{"compound": "cubic PdNi2", "space_group": "Fd-3m", "method": "DFT-r2SCAN", "mean Bader basin volume V_Bader of Ni [Å^3]": 10.5, "mean Bader basin volume V_Bader of Pd [Å^3]": 15.3}
{"compound": "monoclinic AcRbTe2O8", "space_group": "C2/m", "method": "DFT-r2SCAN", "mean Bader basin volume V_Bader of Rb [Å^3]": 25.2, "mean Bader basin volume V_Bader of Ac [Å^3]": 21.6, "mean Bader basin volume V_Bader of Te [Å^3]": 9.2, "mean Bader basin volume V_Bader of O [Å^3]": 15.5}